Simulation summary

1. hexagonal Mg2Ni in P6222, -1.2% biaxial strain in the (10-10) plane: LDA density of states within about 0.4 eV of the Fermi level 0.474 states/eV per atom
2. W2Mn2CS in Pmn21: r²SCAN (remark: doubtful) density of states within about 0.4 eV of the Fermi level 0.839 states/eV per atom
3. TiPt₇Si₅Ge₃ in Pm, no. 6, +0.75% axial strain in the [100] direction: PBEsol density of states within about 0.4 eV of the Fermi level 0.404 states/eV per atom, energy relative to the unstrained cell 0.339 meV/atom, uniaxial stress, positive in tension 0.984 GPa
4. Ga3Al3N3As2P in P31m: r²SCAN density of states within about 0.4 eV of the Fermi level 0.094 states/eV per atom
5. Ni₃O₂F₄ in Pmn2₁, no. 31: PBE (remark: not the ground state) density of states within about 0.4 eV of the Fermi level 0.502 states/eV per atom, spin polarisation near the Fermi level -2.46 %, largest spin moment on one atom 1.191 μB
6. WMo₂ReS₈ in Pmm2, no. 25, -0.75% axial strain in the [001] direction: optB88-vdW density of states within about 0.4 eV of the Fermi level 0.248 states/eV per atom, energy relative to the unstrained cell 0.545 meV/atom, uniaxial stress, positive in tension -1.284 GPa
7. NbSiC₂ in P3m1, no. 156: PW91 density of states within about 0.4 eV of the Fermi level 0.312 states/eV per atom
8. VO2 in I4/mmm: r²SCAN density of states within about 0.4 eV of the Fermi level 0.317 states/eV per atom, spin polarisation near the Fermi level 97.62 %, largest spin moment on one atom 1.048 μB